Computed values

Q: What does r2SCAN give for Ni₄Zn₅Ga [C2/m, #12]?
A: The nearest neighbours (Ni–Ga) is 2.39 Å and the nearest neighbours (Ni–Zn) is 2.43 Å.

Q: What does r2SCAN+rVV10 give for Y6CTe3Se2 [C2/m]?
A: The colour CIELAB (L*) is 56, the colour CIELAB (a*) is -1, the colour CIELAB (b*) is -4 and the colour CIELAB (C*) is 4.

Task: estimate the r2SCAN result for Ta2Nb5Pt [I4/mmm].
Answer: elastic constant (C11) 297 GPa, elastic constant (C12) 163 GPa, elastic constant (C13) 153 GPa, elastic constant (C33) 292 GPa, elastic constant (C44) 75.4 GPa and elastic constant (C66) 82.2 GPa

Task: estimate the HSE06 result for Cu₁₃MoSi₃S₁₆ [P-43n, #218].
Answer: calculated band gap 0.0 eV

Task: estimate the r2SCAN shifted to the HSE06 gap result for AmTaF7 [P21/m].
Answer: refractive index at long wavelengths 2.33, electronic permittivity 5.41, refractive index at 589 nm 0.73, birefringence at long wavelengths 0.107, birefringence at 589 nm 0.396 and onset of direct absorption at 1 per μm 1.24 eV

Task: estimate the r2SCAN result for ScIr₄CuGa₂ [P4/mmm, #123].
Answer: quadrupole coupling size (Cu) 4.29 MHz and highest NQR line (Cu) 2.14 MHz

Task: estimate the r2SCAN+U result for KPbPu₂Cl₈ [P2/m, #10].
Answer: net magnetic moment 0.9 μB per atom

Q: What does r2SCAN give for Zr2CoIrAs2 [Pm]?
A: The nearest neighbours (Co–As) is 2.48 Å, the nearest neighbours (Zr–Co) is 2.50 Å and the nearest neighbours (Ir–As) is 2.60 Å.

Task: estimate the r2SCAN+rVV10 result for the 119Sn Mössbauer resonance in NaScSn₂Cl₈ [P2/m, #10].
Answer: isomer shift against CaSnO3 or SnO2 (Sn) 4.24 mm/s, quadrupole splitting (Sn) 0.40 mm/s, field gradient Vzz (Sn) -4.73 ×10²¹ V/m² and field gradient's asymmetry (Sn) 0.43

Q: What does r2SCAN+rVV10 give for RbAcSiS4 [P21/m]?
A: The formation energy is -1.7 eV per atom.

Task: estimate the r2SCAN result for HfCo₂Ni [P4/mmm, #123].
Answer: net magnetic moment 0.5 μB per atom

Task: estimate the r2SCAN result for Sn2TaNbS4 [P-6m2].
Answer: states at the Fermi level per eV per atom of its element (Sn 5s) 0.099, states at the Fermi level per eV per atom of its element (Sn 5p) 0.26, states at the Fermi level per eV per atom of its element (Ta 5d) 0.49, states at the Fermi level per eV per atom of its element (Nb 4d) 0.52 and states at the Fermi level per eV per atom of its element (S 3p) 0.078

Q: What does r2SCAN+rVV10 give for FrPd₂Cl₈ [P2/m, #10]?
A: The states at Fermi level with spin-orbit coupling is 0.11 per eV per atom.

Task: estimate the r2SCAN result for Hf₅Rh₆Pd [Immm, #71].
Answer: plasma frequency 3.46 eV, rms Fermi velocity 4.17 ×10⁵ m/s, resistivity times mean free path 18.1 ×10⁻¹⁶ Ω m², lowest plasma frequency 2.90 eV, highest plasma frequency 4.35 eV and resistivity times mean free path along best axis 11.7 ×10⁻¹⁶ Ω m²

Q: What does r2SCAN+U give for Co₃W(PO₄)₆ [P1, #1]?
A: The volume is 13 Å³ per atom.

Task: estimate the r2SCAN result for Ti4CoNi [P4/mmm].
Answer: magnetisation 0.094 T and spin polarisation at Fermi level 5 %